Within RPBE + harmonic transition-state theory on rescaled r²SCAN geometries and vibrations, interstitial F diffusion in titanium [No. 194] (in the fastest direction, nearly isotropic, under 1 bar each of HF and H2, as if the solution stayed dilute and no compound formed) (remark: not checked against measurements; beyond the dilute limit, so only a formal value) is found to have a log10 P (permeability in atoms/m/s, T = 100 °C) of 7.2 and a log10 P (permeability in atoms/m/s, T = 400 °C) of 12.0. Within PBEsol + harmonic transition-state theory on rescaled r²SCAN geometries and vibrations, interstitial P diffusion in titanium disilicide [No. 70] (at rest P takes a site of Si and pushes that atom out, with a the shortest axis and c the longest, in the fastest direction, along [100], under 1 bar each of PH3 and H2, as if the solution stayed dilute and no compound formed) (remark: not checked against measurements; a lower, broken-up form of the interstitial isn't counted; one saddle of the network is mostly a move of host atoms, with an assumed prefactor; an unconverged hop may be higher) is found to have a log10 P (permeability in atoms/m/s, T = 100 °C) of -8.2, a log10 P (permeability in atoms/m/s, T = 400 °C) of 5.4 and a log10 P (permeability in atoms/m/s, T = 800 °C) of 11.8.